First-principles data

SG4 predicts that a neutral C vacancy in Ti6C2NO3 (C2/m) (36-atom cell) has a density of states within about 0.4 eV of the Fermi level of 0.484 states/eV per atom.